| Compound | Case | Method | Remark | Result |
|---|---|---|---|---|
| Be-Si co-doped wurtzite AlN with 8.33% Be and 8.33% Si on the cation sites | stress-free, Al40Be4Si4N48 SQS supercell, one configuration, monodomain | r2SCAN+rVV10 | not checked against measurements | piezoelectric coefficient e33 1.42 C/m2; piezoelectric coefficient e31 -0.55 C/m2; piezoelectric coefficient e15 -0.26 C/m2; piezoelectric stress constant e31,f of a clamped thin film -0.95 C/m2 |
| w-AlN:B with B at 4.17% of cation sites | (0001) film, ε_xx = ε_yy = +3%, single SQS cell (Al46B2N48), single ferroelectric domain | GGA-PBEsol | not checked against measurements | piezoelectric coefficient e33 2.26 C/m2; piezoelectric coefficient e31 -0.48 C/m2; piezoelectric coefficient e15 -0.09 C/m2; piezoelectric stress constant e31,f of a clamped thin film -1.37 C/m2 |
| polar orthorhombic HfO2 (Pca2₁) with N on 9.38% of anion sites, charge-compensated by vacancies on 4.69% of O sites | zero stress, Hf32O55N6 supercell, single domain, axis 1 ∥ long axis, axis 3 ∥ P (fluorite reference) | DFT-LDA | not checked against measurements | piezoelectric coefficient e33 -0.16 C/m2; piezoelectric coefficient e31 -0.08 C/m2; piezoelectric coefficient e32 -0.75 C/m2; piezoelectric coefficient e15 0.13 C/m2; piezoelectric coefficient e24 0.84 C/m2 |
| Zn-Si co-doped wurtzite GaN with 8.33% Zn and 8.33% Si on the cation sites | stress-free, Ga40Zn4Si4N48 SQS supercell, one configuration, monodomain | DFT-LDA | not checked against measurements | piezoelectric coefficient e33 0.78 C/m2; piezoelectric coefficient e31 -0.48 C/m2; piezoelectric coefficient e15 -0.31 C/m2; piezoelectric stress constant e31,f of a clamped thin film -0.68 C/m2 |
| polar orthorhombic (Pca21) Hf0.5Zr0.5O2 with In on 3.12% of the cation sites and Ta on 3.12% of the cation sites | stress-free, one quasi-random Hf15Zr15InTaO64 cell, single domain, axis 1 the long one and 3 along the polarization as counted from fluorite | DFT-LDA | not checked against measurements | piezoelectric coefficient e33 -1.61 C/m2; piezoelectric coefficient e31 -1.37 C/m2; piezoelectric coefficient e32 -1.52 C/m2; piezoelectric coefficient e15 -0.18 C/m2; piezoelectric coefficient e24 0.73 C/m2 |
| Sr-Si co-doped wurtzite AlN with 12.5% Sr and 12.5% Si on the cation sites | stress-free, Al36Sr6Si6N48 SQS supercell, one configuration, monodomain | r2SCAN meta-GGA | not checked against measurements | piezoelectric coefficient e33 1.00 C/m2; piezoelectric coefficient e31 -0.39 C/m2; piezoelectric coefficient e15 -0.34 C/m2; piezoelectric stress constant e31,f of a clamped thin film -0.70 C/m2 |
| polar orthorhombic (Pca21) ZrO2 with La on 6.25% of the cation sites and compensating vacancies on 1.56% of the O sites | (111) film at 0% biaxial strain, one quasi-random Zr30La2O63 cell, single domain, axis 1 the long one and 3 along the polarization as counted from fluorite | GGA-PBEsol | not checked against measurements | piezoelectric coefficient e33 -1.52 C/m2; piezoelectric coefficient e31 -1.47 C/m2; piezoelectric coefficient e32 -1.75 C/m2; piezoelectric coefficient e15 -0.28 C/m2; piezoelectric coefficient e24 0.73 C/m2 |
| w-AlN:In with In at 8.33% of cation sites | (0001) film, ε_xx = ε_yy = +1%, single SQS cell (Al44In4N48), single ferroelectric domain | DFT-LDA | not checked against measurements | piezoelectric coefficient e33 1.74 C/m2; piezoelectric coefficient e31 -0.60 C/m2; piezoelectric coefficient e15 -0.31 C/m2; piezoelectric stress constant e31,f of a clamped thin film -1.17 C/m2 |
| Mg-Ti co-doped wurtzite AlN with 16.7% Mg and 16.7% Ti on the cation sites | (0001) film, ε_xx = ε_yy = +3%, single SQS cell (Al32Mg8Ti8N48), single ferroelectric domain | GGA-PBEsol | not checked against measurements; functionals disagree widely | piezoelectric coefficient e33 3.37 C/m2 |
| wurtzite Al0.67Sc0.33N with Y on 8.33% of the cation sites | stress-free, one quasi-random Al28Sc16Y4N48 cell, single domain | HSE06 hybrid DFT | not checked against measurements | piezoelectric coefficient e33 2.62 C/m2; piezoelectric coefficient e31 -0.73 C/m2; piezoelectric coefficient e15 -0.26 C/m2; piezoelectric stress constant e31,f of a clamped thin film -2.52 C/m2 |
| Mg-Hf co-doped wurtzite AlN with 8.33% Mg and 8.33% Hf on the cation sites | (0001) film, ε_xx = ε_yy = +2%, single SQS cell (Al40Mg4Hf4N48), single ferroelectric domain | r2SCAN meta-GGA | not checked against measurements | piezoelectric coefficient e33 2.37 C/m2; piezoelectric coefficient e31 -0.54 C/m2; piezoelectric coefficient e15 -0.15 C/m2; piezoelectric stress constant e31,f of a clamped thin film -1.60 C/m2 |
| w-BeO:Mg with Mg at 41.7% of cation sites | stress-free, Be28Mg20O48 SQS supercell, one configuration, monodomain | DFT-LDA | not checked against measurements | piezoelectric coefficient e33 2.08 C/m2; piezoelectric coefficient e31 -0.49 C/m2; piezoelectric coefficient e15 -0.27 C/m2; piezoelectric stress constant e31,f of a clamped thin film -1.62 C/m2 |
| polar orthorhombic (Pca21) HfO2 with Sr on 3.12% of the cation sites and compensating vacancies on 1.56% of the O sites | (111) film at +1% biaxial strain, one quasi-random Hf31SrO63 cell, single domain, axis 1 the long one and 3 along the polarization as counted from fluorite | r2SCAN+rVV10 | not checked against measurements | piezoelectric coefficient e33 -1.32 C/m2; piezoelectric coefficient e31 -1.77 C/m2; piezoelectric coefficient e32 -1.56 C/m2; piezoelectric coefficient e15 -0.32 C/m2; piezoelectric coefficient e24 0.53 C/m2 |
| wurtzite GaN with Li on 4.17% of the cation sites and Nb on 4.17% of the cation sites | stress-free, one quasi-random Ga44Li2Nb2N48 cell, single domain | r2SCAN meta-GGA | not checked against measurements | piezoelectric coefficient e33 0.80 C/m2; piezoelectric coefficient e31 -0.38 C/m2; piezoelectric coefficient e15 -0.25 C/m2; piezoelectric stress constant e31,f of a clamped thin film -0.59 C/m2 |
| Zn-Zr co-doped wurtzite AlN with 8.33% Zn and 8.33% Zr on the cation sites | (0001) film, ε_xx = ε_yy = -2%, single SQS cell (Al40Zn4Zr4N48), single ferroelectric domain | r2SCAN meta-GGA | not checked against measurements | piezoelectric coefficient e33 1.34 C/m2; piezoelectric coefficient e31 -0.77 C/m2; piezoelectric coefficient e15 -0.47 C/m2; piezoelectric stress constant e31,f of a clamped thin film -1.19 C/m2 |
| Ti-doped polar orthorhombic Hf0.5Zr0.5O2 (Pca2₁) with Ti on 6.25% of cation sites | (111) film, -1% biaxial strain, Hf15Zr15Ti2O64 SQS cell, single domain, axis 1 = long axis, axis 3 ∥ P (fluorite reference) | GGA-PBEsol | not checked against measurements | piezoelectric coefficient e33 -1.68 C/m2; piezoelectric coefficient e31 -1.70 C/m2; piezoelectric coefficient e32 -1.80 C/m2; piezoelectric coefficient e15 -0.31 C/m2; piezoelectric coefficient e24 0.79 C/m2 |
| Ti-doped polar orthorhombic ZrO2 (Pca2₁) with Ti on 18.8% of cation sites | fully relaxed (zero stress), one Zr26Ti6O64 SQS realization, single ferroelectric domain, Voigt axes 1 ∥ long lattice vector and 3 ∥ P counted from fluorite | r2SCAN meta-GGA | not checked against measurements; functionals disagree widely | piezoelectric coefficient e33 -2.42 C/m2 |
| wurtzite-structure AlN alloyed with La at 16.7% cation-site occupancy, La atoms filling entire columns along c | Al40La8N48 supercell, zero stress, monodomain | GGA-PBEsol | not checked against measurements | piezoelectric coefficient e33 1.02 C/m2; piezoelectric coefficient e31 -0.54 C/m2; piezoelectric coefficient e15 -0.57 C/m2; piezoelectric stress constant e31,f of a clamped thin film -0.82 C/m2 |
| ZrO2 (polar orthorhombic Pca2₁) doped with Mn on 9.38% of the cation sublattice and charge-balanced by vacancies on 4.69% of O sites | fully relaxed (zero stress), one Zr29Mn3O61 SQS realization, single ferroelectric domain, Voigt axes 1 ∥ long lattice vector and 3 ∥ P counted from fluorite | r2SCAN+rVV10 | not checked against measurements; a more distorted form of the stress-free polar phase is lower | piezoelectric coefficient e33 -0.62 C/m2; piezoelectric coefficient e31 -0.06 C/m2; piezoelectric coefficient e32 -1.05 C/m2; piezoelectric coefficient e15 0.21 C/m2; piezoelectric coefficient e24 0.85 C/m2 |
| wurtzite AlN with Zn on 8.33% of the cation sites and Hf on 8.33% of the cation sites | (0001) film at -2% biaxial strain, one quasi-random Al40Zn4Hf4N48 cell, single domain | r2SCAN meta-GGA | not checked against measurements | piezoelectric coefficient e33 1.35 C/m2; piezoelectric coefficient e31 -0.76 C/m2; piezoelectric coefficient e15 -0.45 C/m2; piezoelectric stress constant e31,f of a clamped thin film -1.19 C/m2 |
| polar Pca2₁ HfO2 with cation-site fractions of 6.25% In and 6.25% Ta | fully relaxed (zero stress), one Hf28In2Ta2O64 SQS realization, single ferroelectric domain, Voigt axes 1 ∥ long lattice vector and 3 ∥ P counted from fluorite | GGA-PBEsol | not checked against measurements | piezoelectric coefficient e33 -1.37 C/m2; piezoelectric coefficient e31 -1.80 C/m2; piezoelectric coefficient e32 -1.39 C/m2; piezoelectric coefficient e15 -0.25 C/m2; piezoelectric coefficient e24 0.67 C/m2 |
| Hf0.5Zr0.5O2 (polar orthorhombic Pca2₁) doped with Gd on 6.25% of the cation sublattice and charge-balanced by vacancies on 1.56% of O sites | (001) film, 0% biaxial strain, Hf15Zr15Gd2O63 SQS cell, single domain, axis 1 = long axis, axis 3 ∥ P (fluorite reference) | DFT-LDA | not checked against measurements | piezoelectric coefficient e33 -1.60 C/m2; piezoelectric coefficient e31 -0.96 C/m2; piezoelectric coefficient e32 -1.50 C/m2; piezoelectric coefficient e15 -0.11 C/m2; piezoelectric coefficient e24 0.72 C/m2 |
| wurtzite AlN with Zn on 16.7% of the cation sites and Zr on 16.7% of the cation sites | (0001) film at -3% biaxial strain, one quasi-random Al32Zn8Zr8N48 cell, single domain | r2SCAN+rVV10 | not checked against measurements | piezoelectric coefficient e33 1.40 C/m2; piezoelectric coefficient e31 -0.81 C/m2; piezoelectric coefficient e15 -0.60 C/m2; piezoelectric stress constant e31,f of a clamped thin film -1.34 C/m2 |
| ZrO2 (polar orthorhombic Pca2₁) doped with Mg on 3.12% of the cation sublattice and charge-balanced by vacancies on 1.56% of O sites | (001) film, -3% biaxial strain, Zr31MgO63 SQS cell, single domain, axis 1 = long axis, axis 3 ∥ P (fluorite reference) | GGA-PBEsol | not checked against measurements; functionals disagree widely | piezoelectric coefficient e33 -0.23 C/m2 |